Computed values

formula	symmetry	method	remark	net magnetization [Bohr magnetons per atom]
NaSbS2	Fd-3m	r2SCAN	-	0.00
Zr3Co3Ge3H2	P-62m	r2SCAN	-	0.00
GeSb2O6	P312	r²SCAN+D4	-	0.00
TlRuO3	R-3c	r2SCAN	-	0.00
Li2CrCl3F	C2/m	r²SCAN+U	the magnetic order is undecided	0.57
Ni2Al	P2/m	r2SCAN	-	0.00
RbMnOF	Cc	r2SCAN	-	0.00
WB12	Fm-3m	PBE	-	0.00
Ca2OsSi2	Immm	r2SCAN	-	0.00
CaMn2Ni3	P6/mmm	r2SCAN	-	1.49
PdAs2O6	P-31m	HSE06+D3	-	0.00
Y2Ni15Ag2	R-3m	r2SCAN	-	0.36